Within HSE06 hybrid DFT, the (110) surface of Ru2RhAl3 (P4/mmm) (4.2 Å film) is found to have a density of states within about 0.2 eV of the Fermi level of 0.426 states/eV per atom. Within DFT (PBEsol), CoGa2 (Fddd) is found to have an energy of formation of -0.3 eV/atom. The (11-20) surface of MgV4GaC2 (P-6m2) (7.3 Å film) was studied in HSE06 hybrid DFT, where its theoretical band gap equals 0.0 eV. TiPt7 (C2/m) was studied in r2SCAN+SOC, where its density of states within about 0.4 eV of the Fermi level equals 0.788 states/eV per atom.